crystal, case, method, remark, nuclear quadrupole coupling constant C_Q of ¹⁷O [MHz]
reduced-density amorphous InGaZnO4 (ρ = 4.75 g cm⁻³), "O atom (bonded to 2 In and 2 Zn at 1.99 to 2.18 Å), pristine, quenched model 7", HSE06 on r2SCAN geometries, such values missed their lab check; a learned potential made the glass, 2.69